Computed values

Within r²SCAN, an O atom (bonded to 1 In and 3 Zn at 1.92 to 2.27 Å) in low-density non-crystalline InGaZnO4 (mass density 4.75 g/cm³) (defect-free, quenched sample 4) (remark: such values missed their lab check; a learned potential made the glass) is found to have an oxygen-17 quadrupolar coupling C_Q of -0.60 MHz and an electric field gradient asymmetry parameter of 0.66.